Calculated properties

| Formula | Symmetry | Method | Result |
|---|---|---|---|
| Cu2MgGeTe4 | I-42m | the study of doping limits (r2SCAN+rVV10, against HSE06's band edges) | n-type doping limit below the conduction-band bottom 0.48 eV; p-type doping limit above the valence-band top -0.07 eV; lower doping limit -0.07 eV |
| CuTaS3 | Pnma | the study of doping limits (r2SCAN, against HSE06's band edges) | n-type doping limit below the conduction-band bottom -0.687 eV; p-type doping limit above the valence-band top -0.24 eV |